Computed values

Compound; Case; Theory; Remark; Passivation reaction energy (negative if exothermic) exchanging atoms with fcc Al and graphite (Fermi level at mid-gap of 4H-SiC) [eV]
C dangling bond (backed by three C, a C on a Si site of the top layer) with Al in place of the C near the interface of SiO2 on the polar faces of 4H-SiC (model 4); 1.1 Å into the 4H-SiC from interface 1, the Si face, (0001), of 4H-SiC against SiO2; r2SCAN; "one site in one model; not checked against measurements"; -3.33